We ran PBE on Ti₃SiO₈ [C222, No. 21] (remark: doubtful: it includes the strain energy of another functional's geometry) and found that its mixing energy relative to TiO₂ and SiO₂ in the I41/amd structure is 23.95 meV per atom.

We ran PW91 on TiSiO₄ [I-4m2, No. 119] and found that its mixing energy relative to TiO₂ and SiO₂ in the I41/amd structure is 40.31 meV per atom.